MoSi2-type Au2Al (under 8 GPa) was studied in PBEsol, where its DOS near EF (about ±0.2 eV) equals 0.231 states/eV per atom and its average vF equals 11.61 10⁵ m/s.
monoclinic ordered PbSn2S0.5Se2.5 [No. 8] was studied in GLLB-SC, where its electron effective mass m* equals 0.20 mₑ.
ZrPdSe4 [P2/m] (on the lattice of ZrPdTe4) was studied in revTPSS (remark: doubtful), where its DOS near EF (about ±0.2 eV) equals 0.225 states/eV per atom.
rhombohedral ordered In0.5Ga0.5Se0.5Te0.5 [No. 160] was studied in PBE+D4 (remark: doubtful: the gap is so narrow that the bands may be inverted), where its hole effective mass (harmonic mean over directions) equals 0.086 mₑ.
Within PBE, α-Co is found to have a DOS near EF (about ±0.2 eV) of 0.893 states/eV per atom, a spin polarization around the Fermi energy of -65.70 % and a largest atomic spin magnetic moment of 1.591 Bohr magnetons. Experimentally, Co (P63/mmc) has an ordered moment of 1.72 μB (for Co, 0 K, neutron diffraction).
Within MACE-MPA-0 (machine-learned potential), tetragonal BeBi2TiO6 [No. 99] (remark: doubtful: it includes the strain energy of another functional's geometry) is found to have an E_f of -2.1 eV/atom.
Within PBE, orthorhombic TiV2NbSi8 [No. 25] (-2% (001) biaxial strain) is found to have a DOS near EF (about ±0.4 eV) of 0.500 states/eV per atom, an E_strain of 11.64 meV atom⁻¹ and an avg. in-plane stress (+ = tension) of -7.034 GPa.
monoclinic Fe2PtNi [No. 10] was studied in optB88-vdW, where its magnetic moment equals 1.6 μ_B/atom.